Formula & Space group & Method & Volume [Å³ per atom] \\
\hline
In4B2Sb3As3 & P-4m2 & r2SCAN & 26 \\
MgCd4Zn2Te7 & Imm2 & PET-MAD-S 1.6 (machine-learned potential) & 33 \\
Ir$_7$Zr$_4$Ge$_6$ & Im$\bar{3}$m, no. 229 & PET-OMat-S (machine-learned potential) & 16 \\
Fe3Ir2PdNi6 & Pmm2 & PET-OMat-S (machine-learned potential) & 12 \\